Compound	Symmetry	System	Method	Remark	Result
bare RuAl(110)	-	surface Ru atom (bonded to H, 6 Al and 4 Ru, and to C of the adsorbate; level with the adsorbate-free surface's top heavy atom; one of 4 alike) beside intact adsorbed Ta(NMe2)5, coverage 1.00 per nm²	PBEsol ΔSCF on r2SCAN+rVV10 geometries	its lab check passed, but had no case like this; its calibration, in a metal, may not carry over; at best metastable, as a reacted form is lower	E_B(Ru 3d5/2) (E_F = 0, calibrated to one experimental line) 278.66 eV
a free-standing (-111) film of 6 cation layers cut from monoclinic (P21/c) ZrO2	-	bare, doped with 1 Ge for Zr per 44 Å² cell, dopants in the middle layers	LDA on r2SCAN+rVV10 geometries	not checked against measurements	ΔE_sol(Ge) (rutile GeO₂ in, monoclinic ZrO₂ out) 1.077 eV per Ge; abs. change in face-to-face E_vac offset (doped vs. undoped) 0.00 eV
surface reaction cyclo[C(CH₂CH₃)(SiH₃)CHCHCHCH](ads) → EtCp(ads) + SiH₃(ads) on NiSi₂(111) with Si termination	-	-	r2SCAN+rVV10//rev-vdW-DF2	not checked against measurements	reaction energy with each species adsorbed separately -0.97 eV
Ta-terminated rock-salt TaN(111), 7 atomic planes thick, sandwiched between CsCl-type RuAl(110)	-	listed from the bottom up, matched at 8:12:8 surface cells, strained by up to 3%, each crystal's close-packed rows turned from the last one's by 7° then 7°	DFT-r2SCAN	this method missed its lab check; an idealized interface; it has moments that may be an artifact	W_ad (TaN/upper RuAl) 5.20 J m⁻²
α-cristobalite SiO₂(101) surface with a single-silanol density of 4.9 nm⁻²	-	reaction OH* + aniline → NHPh* + H2O, 1.63 nm² cell	r2SCAN+rVV10	-	Si–N bond length of the newly formed bond in the product 1.72 Å
MoSi₂	I4/mmm	free-standing 1.19 nm thick (101) film, 12 atomic layers, both faces Si-terminated and cut 0.99 Å above the next Mo layer, 300 K, current along [010], by projection on atomic spheres	DFT-r2SCAN	-	fraction of the ballistic conductance carried by layer 1 from the top (Si) 4.7 %; fraction of the ballistic conductance carried by layer 2 from the top (Mo) 28.0 %; fraction of the ballistic conductance carried by layer 3 from the top (Si) 1.2 %; fraction of the ballistic conductance carried by layer 4 from the top (Si) 1.4 %; fraction of the ballistic conductance carried by layer 5 from the top (Mo) 13.9 %; fraction of the ballistic conductance carried by layer 6 from the top (Si) 0.9 %
amorphous Si₃N₄, surface groups: 4.3 NH₂/nm² + 4.3 NH/nm²	-	reaction Ru(chd)(CO)3 → RuC9H8O3(NH2)* (in which the surface's Si-N bond parts, with what it took from the surface in brackets; Ru(chd)(CO)3 = tricarbonyl(1,3-cyclohexadiene)ruthenium) at a full inhibitor layer of butanal (bound by butanal → C4H8O*; 0.9 per nm²), 1.16 nm² cell, gas at 10 Pa	transition-state theory on r2SCAN+rVV10	not checked against measurements; its edge-sharing tetrahedra may be unusually reactive; one patch of a glass that a learned potential made; the slab has a lower form; with estimated vibrations	log10 of the frequency factor for reaction of the adsorbed molecule in s⁻¹ at 250 °C 11.2; decadic logarithm of the rate coefficient in s⁻¹ for reaction out of the adsorbed state at 250 °C -1.3
bare Ru(0001)	-	tricarbonyl(2,3-dimethylbutadiene)ruthenium adsorbed on a full inhibitor layer of pyridine (bound by pyridine → pyridine*; 2.5 per nm²), less one molecule per cell,, 1.57 nm² cell	rev-vdW-DF2//r2SCAN+rVV10	not checked against measurements	molecular E_ads, negative for exothermic adsorption -3.22 eV
SiH₂OC(CH₃)(CHC(CH₃)(O))* → acac* + SiH₂* on Ir(111)	-	acac: acetylacetonate	rev-vdW-DF2	this method missed its lab check; a pose with a barely broken bond is lower; only an estimate, as no saddle converged; further bonds break past the saddle; the top lies below the separated reactants or products	activation energy from the adsorbed reactant 0.09 eV
Ta	Im-3m	⟨100⟩ edge dislocation, Burgers vector ⟨100⟩, line along ⟨011⟩, glide plane (011), dipole array with cores 23 Å apart	r2SCAN on PBEsol geometries	not checked against measurements	E_core + E_el per unit length of dislocation 1.505 eV/Å
reaction CH₃N(CH)CH₂* + O* → CH₃N(C)CH₂* + OH* on the Mo(110) surface	-	-	harmonic transition-state theory on RPBE//rev-vdW-DF2	-	log10 of the forward rate constant in site⁻¹ s⁻¹ at 200 °C and unit coverages 1.4; log10 of the forward rate constant in site⁻¹ s⁻¹ at 300 °C and unit coverages 3.4; log10 of the forward rate constant in site⁻¹ s⁻¹ at 400 °C and unit coverages 4.8; log10 of the reverse rate constant in s⁻¹ at 300 °C, per site at unit coverages 10.1
the gas-phase dissociative ionization e⁻ + InFBr2 → InBr2⁺ + F + 2 e⁻	-	-	CCSD(T)//ωB97X-D3(BJ)	not checked against measurements	minimum energy thermochemically required for the reaction at 0 K 12.33 eV